Computed values

## alpha-quartz silica, (Ge_Si + Mg_Si) complex, charge -1, spin 1/2, about C1 symmetry, nucleus: O with 1 Si at 1.61 Å and 1 Ge at 1.74 Å, 2.86 Å from the atom with the most spin
DD-PBE0 on HSE06 geometries results
remark: HSE06, which gave the structure, may spread the hole too far
isotropic ¹⁷O HFCC: -0.94 MHz
¹⁷O anisotropic hfi parameter (A∥ − a)/2: -4.24 MHz
oxygen-17 quadrupole coupling constant (QCC): -6.87 MHz
spin density integrated over the atom's Voronoi cell: 0.020 electrons

## hydroxylated (-111) surface of monoclinic HfO2 with 2.3 terminal and 2.3 bridging OH groups per nm², F atom (bonded to C) of intact adsorbed CF2, coverage 0.76 per nm²
r²SCAN ΔSCF on r²SCAN+rVV10 geometries results
remark: not checked against measurements; at best metastable, as a reacted form is lower; a bond of the surface opens
F 1s core-level shift (CLS) from the line of F bound to C in gas-phase CF2: -4.23 eV
F 1s CLS in the initial-state approximation, relative to F bonded to C in isolated CF2 molecules: -2.21 eV
F 1s BE shift due to final-state effects, referenced to F bound to C in CF2 vapor: -2.02 eV